We ran PET-MAD-S 1.6 (machine-learned potential) on CdCaC4N4S4 in C2, monoclinic (remark: doubtful: the cell and its end members may not have kept one structure) and found that its formation energy referenced to the C2/c phases of CaC2N2S2 and CdC2N2S2 is 8.010 meV/atom.